Computed values

N vacancy in a stack of monoclinic ZrO2(010) between TiN(001) electrodes with 5.5 more O per nm², 4.3 Å into the electrode, measured from interface 1, bonded to 6×Ti, 9.2×10¹³/cm² / r2SCAN (remark: one site in one model) / minimum Ti–Ti separation across the vacancy: 3.01 Å
polar dissociation of an isolated SnO(OH)$_2$ molecule to Sn(OH)$_2$⁺ and O⁻ by electron impact / r²SCAN-D4//ωB97X-D3(BJ) (remark: not checked against measurements) / 0 K thermochemical threshold energy: 10.31 eV
the reaction C2H4* → 2 CH2* on Al-terminated γ-TiAl(110) / r²SCAN+rVV10//rev-vdW-DF2 (remark: not checked against measurements; the slab's lower magnetic state isn't used) / surface reaction energy ΔE, each adsorbate in its own cell: -1.14 eV
antipolar orthorhombic (Pbca) HfO2 with Al on 6.25% of the cation sites and compensating vacancies on 1.56% of the O sites, clamped to the polar phase's (001) plane at -2% biaxial strain, in its own lowest orientation, one quasi-random Hf30Al2O63 cell / r2SCAN (remark: not checked against measurements) / ΔE vs. polar Pca21 film: -16.0 meV per formula unit
Cu (111), bare, reaction [C6H5N]H* + RuO4 → [C6H5N]ORuO2(OH)* at a full inhibitor layer of aniline (bound by aniline → C6H6N* + ½ H2; 5.4 per nm²), 1.48 nm² supercell / r²SCAN+rVV10 / Bader charge of the reacting C atom at the transition state: 0.08 e / Bader charge of the reacting H atom at the transition state: 0.19 e
polar orthorhombic (Pca21) Hf0.5Zr0.5O2 with S on 6.25% of the anion sites, cell and ions relaxed to zero stress, single Hf$_{16}$Zr$_{16}$O$_{60}$S$_4$ SQS cell / HSE06 (remark: not checked against measurements) / unit-cell edge length a: 5.328 Å / b: 5.092 Å / c: 5.121 Å
cyclic adsorbate cyclo[CH$_2$CH$_2$CH$_2$CHCH] on a Ru(10$\bar{1}$5) slab / RPBE//rev-vdW-DF2 (remark: the same calculation in rev-vdW-DF2 missed its lab check on binding energies) / harmonic Gibbs free energy of adsorption at 10 Pa and 200 °C: 0.47 eV / harmonic Gibbs free energy of adsorption at 10 Pa and 300 °C: 0.75 eV / harmonic Gibbs free energy of adsorption at 10 Pa and 400 °C: 1.02 eV
TiB [Pnma] / RPBE + Boltzmann transport (remark: the same calculation in r2SCAN missed its lab check) / ρ$_a$(673 K), phonon-limited: 71.9 μΩ·cm / ρ$_{ph}$ along the b axis at 673 K: 27.9 μΩ·cm / phonon-limited electrical resistivity along c at 673 K: 63.3 μΩ·cm / orientationally averaged phonon-limited resistivity at 673 K: 45.8 μΩ·cm
oxidation of the Ge–Si bond in the SiGe cluster model Ge(OH)$_3$-SiH$_3$ by HO$_2$⁻ in water, 3 additional explicit water molecules, 1 M etchant, stepwise oxidation / B3LYP-D4/C-PCM (remark: this method missed its lab check; ωB97M-V's barriers for Ge and SiGe are far above those from measured etch rates) / free-energy increase ΔG at 25 °C between the two states identified by ωB97M-V as setting the barrier: 68.9 kJ/mol
a free-standing (100) film of 8 cation layers cut from non-polar orthorhombic (Pbcn) HfO2, indexed on a 4.9 × 5.7 × 5.2 Å cell, bare / r²SCAN+rVV10 (remark: not checked against measurements; the k-mesh can miss a band edge) / ionisation energy (mean of both faces): 7.71 eV / mean electron affinity of the two faces: 3.18 eV / theoretical electronic band gap (counting any surface states): 4.53 eV
a-In–Ga–Zn–O with cation ratio In:Ga:Zn = 5:1:3, O atom (bonded to 2 In and 2 Zn; 2.77 Å from the defect) at interstitial H (charge -1; as H on metal; nearest metals In at 1.8 Å, In at 2.3 Å, In at 2.4 Å, Zn at 2.7 Å and In at 3.4 Å) / HSE06 on r²SCAN geometries (remark: such values missed their lab check; a learned potential made the glass; usually not the lowest form at this charge; includes a lasting rearrangement of the glass) / C_Q(¹⁷O): 3.73 MHz
a-In–Ga–Zn–O with cation ratio In:Ga:Zn = 1:3:6, Zn atom (bonded to 4 O; to 5 O without the defect; 3.03 Å from the defect) at an O vacancy (charge +2; the missing O was bonded to 1 In and 3 Zn; nearest metals Zn at 2.2 Å, In at 2.4 Å, Zn at 2.8 Å, Ga at 3.0 Å and Zn at 3.0 Å) / r2SCAN (remark: such values missed their lab check; a learned potential made the glass) / ⁶⁷Zn C_Q: 28.1 MHz / η$_Q$: 0.15
a-SiO$_2$ with a surface OH coverage of 4.1 per nm², reaction O-H* + HfI4 → O-HfI3* + HI, in-plane cell area 1.45 nm², pressure of the gas 10 Pa / transition-state theory on ωB97M-V//r²SCAN+rVV10 (remark: r2SCAN+rVV10 missed its lab check on sticking probabilities; one patch of a glass that a learned potential made; the adsorbed and transition states count from slightly different forms of the surface; the slab has a lower form) / log10 of the net rate per site in s⁻¹ at 150 °C, for this reaction in the absence of competing ones: 4.0 / log10 of the net rate per site in s⁻¹ at 250 °C, for this reaction in the absence of competing ones: 3.9 / log10 of the net rate per site in s⁻¹ at 350 °C, for this reaction in the absence of competing ones: 3.9 / log10 of the net rate per site in s⁻¹ at 450 °C, for this reaction in the absence of competing ones: 3.9
reaction [Ga(H$_2$O)$_6$]³⁺ + C$_3$H$_2$O$_4$²⁻ ⇌ [Ga(C$_3$H$_2$O$_4$)(H$_2$O)$_4$]⁺ + 2 H$_2$O in aqueous solution, ligand, in any protonation state: malonate / r²SCAN-D4/SMD//B3LYP-D4 with no outer waters (remark: the same calculation in ωB97M-V/SMD missed its lab check; the method's mean absolute error on like measurements is 8.8 log units) / log10 of the association constant at 25 °C: 25.1
trigonal Al$_3$Pt$_2$ [P$\bar{3}$m1, no. 164], Cl substituting for Al in an off-center position, Al 2d site / RPBE (remark: not checked against measurements) / relative formation energy of Cl (most stable site = 0) under extreme Pt-rich conditions, at which a native defect forms at no energy cost: 0.00 eV / relative formation energy of Cl (most stable site = 0) under extreme Al-rich conditions, at which a native defect forms at no energy cost: 3.35 eV / E$_f$ − E$_f$,min for Cl sites at mid-range chemical potentials: 1.40 eV
orthorhombic NiSi [Pnma, no. 62], (101) surface plane, outer planes as cut: Ni/Ni/Ni/Ni at depths of 0.0/0.1/1.4/1.5 Å, axes: 5.2 × 3.4 × 5.6 Å / RPBE//rev-vdW-DF2 (remark: not checked against measurements) / work function Φ: 3.86 eV; vs experimental value: NiSi (Pnma): work function = 4.84 eV (approximate value)